Calculations on S at a substitutional site in diamond cubic silicon (charge +1, spin 1/2, about C3v symmetry, nucleus: Si with 4 Si at 2.35 to 2.37 Å, 3.77 Å from the atom with the most spin, mean of 6 alike) with DD-PBE0 on HSE06 geometries (remark: the isotropic part lacks core polarization) yield an isotropic ²⁹Si hyperfine parameter A_iso of -10.6 MHz and an A_dip(²⁹Si) (A∥ = A_iso + 2A_dip) of -0.65 MHz.